amorphous SiO2 with 4.1 OH per nm², reaction O-H* + O-Pd(hfac)* → (O)2Pd* + Hhfac (later ligand exchange; following O-H* + Pd(hfac)2 → O-Pd(hfac)* + Hhfac; the grafted Pd is bonded to one O and one OH of the surface), 1.45 nm² cell by RPBE//r²SCAN+rVV10 (remark: r2SCAN+rVV10 missed its lab check on barriers; may be largely strain; one patch of a glass that a learned potential made) → activation barrier (largest rise from a minimum to a saddle) 1.70 eV, reverse barrier (from the adsorbed products) 0.12 eV